We ran PBEsol on 2H-SiC in P63mc (started as wurtzite) and found that its relative energy E<sub>rel</sub> (reference: P63mc structure) is 3.27 meV atom⁻¹.